DFT results

We ran r2SCAN+D3(BJ) on a sheet of Sb6SSe4Te4 in Cm (2 layers) (remark: doubtful) and found that its hole conductivity effective mass (directional harmonic mean) is 0.684 m_0. When the (001) surface plane of palladium (Pd) in #227 (6.6 Å film) is calculated with DFT-PBEsol, the work function is 5.0 eV. When Pd (Fm-3m) is measured, the work function is 5.12 eV (given as minus the chemical potential of the bulk metal). We ran DFT-PBE on HgCd₂S₂Te in #156 (remark: doubtful: it includes the strain energy of another functional's geometry) and found that its formation energy from the elements is -0.4 eV atom⁻¹. We ran PET-OMAD-S+D3(BJ) (machine-learned potential) on Ti incorporated on the Ta sublattice (site 4 of 4) in Ta₃S₂ in #39 (1 in 24) and found that its ΔE_sub is -0.5 eV. We ran DFT-PBE on a neutral vacancy on the Ge sublattice (site 2 of 5) in ordered Si₀.₅Ge₀.₅ in #44 (30-atom cell, Si-rich) (remark: doubtful: it includes the strain energy of another functional's geometry) and found that its E_f is 2.6 eV. We ran PBE+D3(BJ) on a free-standing 2D crystal of WNbSe₄ in #59 (1 layer) and found that its cleavage energy Ecl is 0.6 J m⁻². We ran DFT-PBE on InCu₂ScO₄ in #164 and found that its calculated widest gap in the density of states around EF is 0.676 eV and its calculated electronic gap between occupied and empty levels is 0.676 eV. We ran DFT-PBEsol on a free-standing 2D crystal of SnHf₂S₆ and found that its length of lattice vector a is 3.604 Å, its unit-cell parameter b is 18.88 Å, its mean nearest-neighbour (NN) spacing is 2.508 Å, its height difference Δz between the highest and lowest atoms is 3.120 Å and its average distance d_avg from S to the 3 nearest atoms is 2.547 Å. We ran DFT-HSE06 on Ta incorporated on the Ti sublattice (site 1 of 2) in Ti₂ZrHfS₈ in #6 (1 in 4) and found that its calculated widest gap in the density of states around EF is 0.709 eV and its calculated electronic gap between occupied and empty levels is 0.000 eV. We ran HSE06@PBE on the (001) surface plane of rutile magnesium fluoride (6.2 Å film) and found that its valence band maximum below the vacuum level is 10.2 eV. When a neutral vacancy on the Ge sublattice in SnMg₂GeO₆ in #146 (40-atom cell, from the pure elements) is calculated with revTPSS (remark: doubtful: it includes the strain energy of another functional's geometry), the E_f is 11.3 eV. When a neutral vacancy on the Mg sublattice in wurtzite magnesium telluride (36-atom cell, Te-rich) is calculated with MACE-MPA-0 (machine-learned potential), the E_f is 0.3 eV. We ran DFT-PBE on the (111) surface plane of awaruite (FeNi₃) (4.1 Å film) and found that its density of states within about 0.2 eV of the Fermi energy is 1.167 states/eV per atom and its max. atomic spin moment ms is 2.911 μ_B. We ran DFT-PBEsol on neutral O in an interstitial position in AuPd in #166 (under +0.8% of biaxial strain in the (0001) plane ({111} on the underlying cubic axes), 32-atom cell) and found that its density of states within about 0.4 eV of the Fermi energy is 0.636 states/eV per atom. When K substituting for Ba in Ba2CaWO6 in I4/m (1 in 6) is calculated with PW91 (remark: doubtful: it includes the strain energy of another functional's geometry), the ΔE_sub is 4.3 eV. We ran DFT-PBEsol on the (10-10) surface of Sc2In in P63/mmc (12.9 Å film) and found that its mean nearest-neighbour (NN) spacing is 2.925 Å, its geometric slab thickness excluding atomic radii is 11.50 Å and its closest atom–atom distance is 2.814 Å.